cubic Ru3ZrC (space group Pm-3m, No. 221) / PBE / mass density: 9.87 g/cm³ / E_compound − E_competing phases: 8 meV per atom / energy of cohesion: 7.20 eV per atom / D(EF): 0.30 per eV per atom
orthorhombic magnesium selenate (space group Cmmm, No. 65) / r²SCAN / mass density: 4.64 g/cm³ / E_compound − E_competing phases: 262 meV per atom / energy of cohesion: 3.91 eV per atom
cubic BeIr2Si (space group Fm-3m, No. 225) / r²SCAN / mass density: 14.80 g/cm³ / E_compound − E_competing phases: 63 meV per atom / energy of cohesion: 6.36 eV per atom / D(EF): 0.27 per eV per atom
hexagonal BiInPt2 (space group P-6m2, No. 187) / r²SCAN / mass density: 13.75 g/cm³ / E_compound − E_competing phases: 10 meV per atom / energy of cohesion: 4.47 eV per atom / D(EF): 0.40 per eV per atom
trigonal Ca8SrP (space group P-3m1, No. 164) / PBEsol / mass density: 1.82 g/cm³ / D(EF): 1.37 per eV per atom
rhombohedral Cu3HoCl6 (space group R3, No. 146) / r²SCAN / mass density: 3.93 g/cm³ / E_compound − E_competing phases: 52 meV per atom
ThCr2Si2-type Pd2SrSb2 / r2SCAN+rVV10 / mass density: 7.71 g/cm³ / E_compound − E_competing phases: 15 meV per atom / energy of cohesion: 4.10 eV per atom / D(EF): 0.35 per eV per atom
orthorhombic aluminum oxyhydroxide (space group Pmn21, No. 31) / r2SCAN+rVV10 / mass density: 3.56 g/cm³ / E_compound − E_competing phases: 22 meV per atom / energy of cohesion: 5.47 eV per atom; vs lab value: density = 3.533 g/cm³ (δ)
filled skutterudite Fe4ThP12 / r²SCAN / mass density: 5.83 g/cm³ / E_compound − E_competing phases: -38 meV per atom / energy of cohesion: 4.44 eV per atom
tetragonal TbLi2N2 (space group I4/mmm, No. 139) / r²SCAN / mass density: 6.46 g/cm³ / E_compound − E_competing phases: 331 meV per atom
langasite-type CTGS / r²SCAN / mass density: 4.63 g/cm³ / E_compound − E_competing phases: 4 meV per atom / energy of cohesion: 6.03 eV per atom; vs lab value: density = 4.63 g/cm³ (langasite type, single crystal, 298 K)
orthorhombic ZnNa2 (space group Pnma, No. 62) / r2SCAN+rVV10 / mass density: 2.17 g/cm³ / E_compound − E_competing phases: 134 meV per atom / energy of cohesion: 1.22 eV per atom / D(EF): 0.40 per eV per atom
KNaPdTe2 (space group Cmc21) / r²SCAN / mass density: 4.62 g/cm³ / E_compound − E_competing phases: 20 meV per atom / energy of cohesion: 2.99 eV per atom
KBaInI4 (space group I212121) / r2SCAN+rVV10 / mass density: 4.68 g/cm³ / E_compound − E_competing phases: 22 meV per atom / energy of cohesion: 3.17 eV per atom
trigonal ZrSc2N3 (space group P-3m1, No. 164) / r²SCAN / mass density: 5.33 g/cm³ / energy of cohesion: 6.82 eV per atom / D(EF): 0.164 per eV per atom
trigonal lithium strontium orthosilicate (space group P3121, No. 152) / BEEF-vdW / mass density: 3.43 g/cm³